Computed values

Calculations on (C4H4N2)(C2I2) (space group P-1) (window: 150 250) with r²SCAN+D4 yield a phonon frequency ω of the strongest Raman-active mode with 150 < ω < 250 cm⁻¹ of 184 1/cm, an absolute Raman efficiency of the dominant line in the 150–250 cm⁻¹ window of 511.2 10⁻⁹ per cm and steradian, a differential Raman cross-section per unit volume summed over all non-LO lines between 150 and 250 cm⁻¹ of 511.2 10⁻⁹ per cm and steradian, an integrated intensity of the strongest Raman peak between 150 and 250 cm⁻¹ relative to the whole spectrum of 26 % and a highest zone-centre vibrational wavenumber excluding the longitudinal-optical (LO) shift of 3180 1/cm.